{"compound": "a single N adatom on Mo(100)", "method": "RPBE", "remark": "not checked against measurements", "adsorption energy from the free atom (negative if bound) [eV]": -7.068}
{"compound": "a single Mo adatom on Al(111) with W in a quarter of its top layer", "method": "DFT-PBEsol", "remark": "the same calculation in r2SCAN+rVV10 missed its lab check on metal adatoms; the adatom is partly embedded, or the surface buckles under it; the added element's arrangement is assumed", "adsorption energy from the free atom (negative if bound) [eV]": -5.205}
{"compound": "a single W adatom on Cu(100) with Cr in a quarter of its top layer", "method": "DFT-PBEsol", "remark": "the same calculation in r2SCAN+rVV10 missed its lab check on metal adatoms; the adatom is metastable, as it's lower once it enters or rearranges the surface; functionals disagree on its spin; the added element's arrangement is assumed", "adsorption energy from the free atom (negative if bound) [eV]": -5.756}
{"compound": "Mg/1T-HfS2 monolayer (single adatom)", "method": "r²SCAN+rVV10", "remark": "this method missed its lab check on metal adatoms; may depend on the cell and k-mesh", "adsorption energy from the free atom (negative if bound) [eV]": -1.521}
{"compound": "Al/1T-PtS2 monolayer (single adatom)", "method": "DFT-PBEsol", "remark": "the same calculation in r2SCAN+rVV10 missed its lab check on metal adatoms; the adatom is metastable, as it's lower once it enters or rearranges the surface", "adsorption energy from the free atom (negative if bound) [eV]": -2.400}
{"compound": "a single Ta adatom on Rh(100)", "method": "r²SCAN+rVV10", "remark": "this method missed its lab check on metal adatoms; the adatom is metastable, as it's lower once it enters or rearranges the surface; the program warned about an electronic state", "adsorption energy from the free atom (negative if bound) [eV]": -8.901}
{"compound": "single Zn adatom on 1L-MoSe2", "method": "HSE06+D3(BJ)//r²SCAN+rVV10", "remark": "the same calculation in r2SCAN+rVV10 missed its lab check on metal adatoms", "adsorption energy from the free atom (negative if bound) [eV]": -0.445}
{"compound": "isolated Al adatom on graphene under 1.5% biaxial tensile strain", "method": "r²SCAN+rVV10", "remark": "this method missed its lab check on metal adatoms", "adsorption energy from the free atom (negative if bound) [eV]": -1.139}
{"compound": "lone Co adatom on the Bi-alloyed Ta(110) surface, with Bi in 25% of top-layer sites", "method": "RPBE", "remark": "the same calculation in r2SCAN+rVV10 missed its lab check on metal adatoms; the adatom is metastable, as it's lower once it enters or rearranges the surface; probably depends on the cell's size; functionals disagree on its spin; the added element's arrangement is assumed", "adsorption energy from the free atom (negative if bound) [eV]": -4.002}
{"compound": "one adsorbed Mn atom on an Re(0001) substrate", "method": "RPBE", "remark": "the same calculation in r2SCAN+rVV10 missed its lab check on metal adatoms", "adsorption energy from the free atom (negative if bound) [eV]": -2.905}
{"compound": "isolated Al adatom on W(110) under 1.5% biaxial tensile strain", "method": "r²SCAN+rVV10", "remark": "this method missed its lab check on metal adatoms", "adsorption energy from the free atom (negative if bound) [eV]": -4.457}
{"compound": "isolated Mn(ads) on biaxially strained Au(111) (ε = −3%, compressive)", "method": "DFT-PBEsol", "remark": "the same calculation in r2SCAN+rVV10 missed its lab check on metal adatoms; the adatom is metastable, as it's lower once it enters or rearranges the surface", "adsorption energy from the free atom (negative if bound) [eV]": -3.020}
{"compound": "a single Zn adatom on Si(100)-(2×1), with one OH and one H on each dimer, and every OH on the same side of the row", "method": "DFT-PBEsol", "remark": "the same calculation in r2SCAN+rVV10 missed its lab check on metal adatoms; the adatom is only metastable, as it can react with the surface", "adsorption energy from the free atom (negative if bound) [eV]": -0.406}
{"compound": "one adsorbed Ni atom on an Nb(100) substrate", "method": "DFT-PBEsol", "remark": "the same calculation in r2SCAN+rVV10 missed its lab check on metal adatoms", "adsorption energy from the free atom (negative if bound) [eV]": -5.716}
{"compound": "isolated Ni(ads) on biaxially strained Ir(111) (ε = −1.5%, compressive)", "method": "r²SCAN+rVV10", "remark": "this method missed its lab check on metal adatoms", "adsorption energy from the free atom (negative if bound) [eV]": -4.037}
{"compound": "individual Pd atom on an uncovered TaC(100) substrate", "method": "rev-vdW-DF2", "remark": "the same calculation in r2SCAN+rVV10 missed its lab check on metal adatoms", "adsorption energy from the free atom (negative if bound) [eV]": -3.450}
{"compound": "one Na atom adsorbed on bare β-Mo2N-type tetragonal W2N(001)", "method": "RPBE", "remark": "the same calculation in r2SCAN+rVV10 missed its lab check on metal adatoms; the surface is metastable, as it has a lower form", "adsorption energy from the free atom (negative if bound) [eV]": -1.411}
{"compound": "Ti₁ on bare anatase TiO2(101)", "method": "DFT-PBEsol", "remark": "the same calculation in r2SCAN+rVV10 missed its lab check on metal adatoms; the adatom is metastable, as it's lower once it enters or rearranges the surface", "adsorption energy from the free atom (negative if bound) [eV]": -6.334}
{"compound": "a single Sn adatom on Hf(0001)", "method": "r²SCAN+rVV10", "remark": "this method missed its lab check on metal adatoms; the slab's magnetism may be an artefact", "adsorption energy from the free atom (negative if bound) [eV]": -4.436}
{"compound": "a single Na adatom on Ge(100)-(2×1), with one H on each dimer atom", "method": "DFT-PBEsol", "remark": "the same calculation in r2SCAN+rVV10 missed its lab check on metal adatoms; it lies within the top layers, so is no ordinary adatom", "adsorption energy from the free atom (negative if bound) [eV]": -1.199}
{"compound": "one adsorbed Fe atom on an Ti(0001) substrate", "method": "DFT-PBEsol", "remark": "the same calculation in r2SCAN+rVV10 missed its lab check on metal adatoms; the program warned about an electronic state; functionals disagree on its spin", "adsorption energy from the free atom (negative if bound) [eV]": -5.258}
{"compound": "individual Ga atom on an uncovered MgO(100) substrate", "method": "rev-vdW-DF2", "remark": "the same calculation in r2SCAN+rVV10 missed its lab check on metal adatoms", "adsorption energy from the free atom (negative if bound) [eV]": -0.851}
{"compound": "a single Sb adatom on Mg(0001)", "method": "DFT-PBEsol", "remark": "not checked against measurements", "adsorption energy from the free atom (negative if bound) [eV]": -3.363}
{"compound": "individual Ga atom on an uncovered GaAs(110) substrate", "method": "r²SCAN+rVV10", "remark": "this method missed its lab check on metal adatoms", "adsorption energy from the free atom (negative if bound) [eV]": -2.049}
{"compound": "one adsorbed N atom on an Zr(0001) substrate", "method": "r²SCAN+rVV10", "remark": "not checked against measurements; the adatom is metastable, as it's lower once it enters or rearranges the surface; the slab's magnetism may be an artefact", "adsorption energy from the free atom (negative if bound) [eV]": -7.953}
{"compound": "single Ti adatom on single-layer MoS2 with its in-plane lattice constant expanded by 1.5% in both directions", "method": "r²SCAN+rVV10", "remark": "this method missed its lab check on metal adatoms; the adatom is metastable, as it's lower once it enters or rearranges the surface; functionals disagree on its spin", "adsorption energy from the free atom (negative if bound) [eV]": -2.541}
{"compound": "a single W adatom on two layers of pseudomorphic Ag on Ru(0001)", "method": "RPBE", "remark": "the same calculation in r2SCAN+rVV10 missed its lab check on metal adatoms; the adatom is only metastable, as it can enter the surface; a lower site may have been missed; the adatom is metastable, as it's lower once it enters or rearranges the surface; the adatom is partly embedded, or the surface buckles under it; the added element's arrangement is assumed", "adsorption energy from the free atom (negative if bound) [eV]": -3.045}
{"compound": "a single Ga adatom on bare InP(110)", "method": "rev-vdW-DF2", "remark": "the same calculation in r2SCAN+rVV10 missed its lab check on metal adatoms", "adsorption energy from the free atom (negative if bound) [eV]": -1.985}
{"compound": "one adsorbed In atom on an Zn(0001) substrate", "method": "DFT-PBEsol", "remark": "the same calculation in r2SCAN+rVV10 missed its lab check on metal adatoms", "adsorption energy from the free atom (negative if bound) [eV]": -1.961}
{"compound": "a single Na adatom on Pt(100)", "method": "RPBE", "remark": "the same calculation in r2SCAN+rVV10 missed its lab check on metal adatoms", "adsorption energy from the free atom (negative if bound) [eV]": -2.764}
{"compound": "one adsorbed Nb atom on an Ag(111) substrate", "method": "DFT-PBEsol", "remark": "the same calculation in r2SCAN+rVV10 missed its lab check on metal adatoms", "adsorption energy from the free atom (negative if bound) [eV]": -3.093}
{"compound": "one Ni adatom on O/TiN(111) (θ_O = 1 ML, O on the sites of the next N layer)", "method": "rev-vdW-DF2", "remark": "the same calculation in r2SCAN+rVV10 missed its lab check on metal adatoms; the program warned about an electronic state; an idealized termination", "adsorption energy from the free atom (negative if bound) [eV]": -2.827}